First-principles data

compound & case & functional & remark & binding energy E$_{b}$ of the molybdenum 3d5/2 level with respect to the Fermi energy after calibration to one experimental line [eV] & molybdenum 3d5/2 core-electron binding energy shift (ΔCEBE) from the same level in the substrate [eV] \\
\hline
Mo(110) with one threefold-site O atom per two top-layer Mo atoms (2×1 periodicity) & Mo atom (in F4Mo; bonded to 4 F, and to 2 O of the surface) of reacted MoF6 (split into F4Mo (on Mo and O) and 2 × F (on Mo)), surface concentration Γ = 0.89 nm⁻² & PBEsol ΔSCF on r2SCAN+rVV10 geometries & its lab check passed, but had no case like this; other products may be lower; less sure for a transition metal in a compound & 230.43 & 2.54 \\